Computed values

r2SCAN+rVV10 gives the etch step (*Ge)(*Si)(*SiH)GeH + H(g) → (*Ge)(*SiH)GeH2 + *Si• (H• breaking the Ge-Si back bond, from the Ge side) on Si0.5Ge0.5(100)-(2×1), with one H on each dimer atom (at a site with one Ge that starts bonded to H at 1.54, Si at 2.40, Si at 2.46 and Ge at 2.44 Å, whose 2.40 Å bond breaks, 1.22 nm² cell) (remark: one random arrangement of the alloy) an equilibrium length of the product's new Ge-H bond of 1.55 Å.